Computed values

crystal  symmetry  case  theory  remark  result
BaSr3Zr4O12  Amm2  -  r²SCAN  -  formation energy from the elements -3.64 eV per atom
InPdPtY  P63mc  -  MS-PBEl  -  DOS near E_F (about ±0.2 eV) 0.565 states/eV per atom
WSiC2  P63mc  -  LDA  -  theoretical band gap 0.00 eV
CS2  Cmce  at 0.5 GPa  LDA  doubtful: it relaxed to a cell whose proportions differ from the given one's by over 8%  hole effective mass (harmonic mean over directions) 0.879 m₀